| crystal | case | functional | remark | migration barrier of the pair of substitutional Ni and a vacancy on Rh sites (along [-101]) [eV] | migration barrier of the pair of substitutional Ni and a vacancy on Rh sites (along [1-21]) [eV] | migration barrier of the Ni interstitial or interstitialcy (along [-101]) [eV] | migration barrier of the Ni interstitial or interstitialcy (along [1-21]) [eV] |
|---|---|---|---|---|---|---|---|
| Ni diffusion along the coincidence interface between Rh (111) and the (0001) face of β-Si3N4 | 25:3 coincidence cell, rotation angle 30°, Si3N4 strained by 2% and 2% | r2SCAN | this method missed its lab check; an idealized interface | 1.98 | 1.98 | 2.03 | 2.03 |